{"formula": "P63/mmc RhTe(10-11) on P-62m CaAgAs(10-10)", "xc": "r2SCAN+rVV10", "remark": "this method failed a lab check: work of separation", "work of separation W_sep [J/m2]": 1.97}
{"formula": "Hf2TiN2", "sg": "C2/m", "case": "(010) surface", "xc": "r²SCAN", "WF [eV]": 3.39}
{"formula": "Pm-3m NiAl(110) on Pca21 ZrO2(100), fit 2", "xc": "r2SCAN+rVV10 with HSE06 band edges", "remark": "this method failed a lab check: a barrier's change between two metals on one substrate", "Schottky barrier height for electrons [eV]": 1.20, "Schottky barrier height for holes [eV]": 4.30}
{"formula": "Hf2CN", "sg": "R-3m", "xc": "r²SCAN", "bulk modulus B [GPa]": 264}
{"formula": "AgInSe₂(110) on top of InGaAs₂(100) [zincblende (110)]", "xc": "r2SCAN+rVV10", "work of separation W_sep [J/m2]": 1.15, "d_min (film–substrate) [Å]": 2.45, "interface dipole [eV]": 0.142}
{"formula": "Ta(110) on top of FePd(101), fit 2", "xc": "r2SCAN+rVV10", "work of separation W_sep [J/m2]": 4.54, "d_min (film–substrate) [Å]": 2.56, "contact potential difference Φ(Ta) − Φ(FePd) [eV]": 0.264}
{"formula": "In(001) on top of Ag₂GeS₃(110)", "xc": "r2SCAN+rVV10", "remark": "this method failed a lab check: work of separation", "work of separation W_sep [J/m2]": 0.800}
{"formula": "bilayer with In2Se3-tet on top of phosphorene", "xc": "r2SCAN+rVV10 with HSE06 band edges", "conduction band offset ΔE_c (positive if lower in phosphorene) [eV]": -0.162}
{"formula": "Au(110) deposited on ZrOS(110)", "xc": "r2SCAN+rVV10 with HSE06 band edges", "remark": "this method failed a lab check: a barrier's change between two metals on one substrate", "Schottky barrier height for electrons [eV]": 1.34, "Schottky barrier height for holes [eV]": 2.15}
{"formula": "Hf₃Al₃C₅(0001) on top of TiRu(111)", "xc": "r2SCAN+rVV10", "work of separation W_sep [J/m2]": 3.75, "d_min (film–substrate) [Å]": 2.37, "contact potential difference Φ(Hf₃Al₃C₅) − Φ(TiRu) [eV]": -0.764}
{"formula": "bilayer with GaS on top of WS₂", "xc": "r2SCAN+rVV10 with HSE06 band edges", "conduction band offset ΔE_c (positive if lower in WS₂) [eV]": 0.289}
{"formula": "YCuO₂(10-10) on top of Gd₃BiO₃(001)", "xc": "r2SCAN+rVV10", "work of separation W_sep [J/m2]": 1.04, "d_min (film–substrate) [Å]": 2.22, "interface dipole [eV]": 0.934}
{"formula": "CaMgC₂O₆(10-11) on a trigonal SiO₂(10-10) substrate", "xc": "r2SCAN+rVV10 with HSE06 band edges", "valence band offset ΔE_v (positive if lower in SiO₂) [eV]": 2.12, "conduction band offset ΔE_c (positive if lower in SiO₂) [eV]": 1.45}
{"formula": "ZnGa₂Se₄(100) on a RbAlF₄(001) substrate", "xc": "r2SCAN+rVV10 with HSE06 band edges", "valence band offset ΔE_v (positive if lower in RbAlF₄) [eV]": 0.831, "conduction band offset ΔE_c (positive if lower in RbAlF₄) [eV]": -6.40}
{"formula": "La₄O₄Se₃(110) on top of AlP(110)", "xc": "r2SCAN+rVV10", "work of separation W_sep [J/m2]": 1.43, "d_min (film–substrate) [Å]": 1.74, "interface dipole [eV]": -0.619}
{"formula": "In(101)/YAlO₃(100) interface", "xc": "r2SCAN+rVV10 with HSE06 band edges", "Schottky barrier height for electrons [eV]": 2.82}